Simulation summary

compound, symmetry, theory, result
CaCoIn4, Pmma, r²SCAN, rigidity modulus 37.8 GPa; elastic modulus 92.9 GPa; Poisson ratio 0.23; theoretical density 6.95 g/cm³; bulk modulus (K) 56.9 GPa; elastic anisotropy index Aᵁ 0.21
La3In2Ga2, C2/m, r²SCAN, Vzz at the In nucleus -7.71 ×10²¹ V/m²; In-site field-gradient asymmetry parameter 0.59; In quadrupolar coupling magnitude 144 MHz; highest-frequency In NQR line 23.3 MHz; Vzz at the Ga nucleus -2.60 ×10²¹ V/m²; Ga-site field-gradient asymmetry parameter 0.84